First-principles data

At the DFT (r2SCAN) level, Ba2LaCu3O7 in Pmmm shows a magnetic moment per atom of 0.00 μB per atom.
At the r2SCAN+U level, MgTi₂O₄ in I4₁/a, No. 88 shows a pressure dependence ∂ν_i/∂P of the highest-frequency vibration of 4.6 cm-1/GPa, a mode Grüneisen parameter γ of the highest optical phonon of 1.18, a minimum phonon Gruneisen parameter with a low-frequency cutoff of 50 cm-1 of -0.86 and a B of 162 GPa.
According to DFT (r2SCAN), Ti₃PdAu in I4mm, No. 107 has a DOS at E_F with SOC of 0.58 per eV per atom.
At the r2SCAN+rVV10 level, Cs₂RbIrCl₆ in Fm3̄m, No. 225 shows a mean on-site force constant Φ_ii of Cs of 15 N/m, a mean on-site force constant Φ_ii of Rb of 60 N/m, a mean on-site force constant Φ_ii of Ir of 378 N/m and a mean on-site force constant Φ_ii of Cl of 89 N/m.